DFT results

Calculations on Si on Al's site next to Zn on Al's site in alpha-Al2O3 (R-3c) (charge -1, spin 1/2, about C1 symmetry, nucleus: O with 1 Si at 1.74 Å and 3 Al at 1.89 to 2.08 Å, 1.74 Å from the atom with the most spin) with PBEsol on HSE06 geometries (remark: this charge is never the stable one; the sign means little, as η is near 1) yield a quadrupole coupling eQVzz/h of ¹⁷O of -2.90 MHz.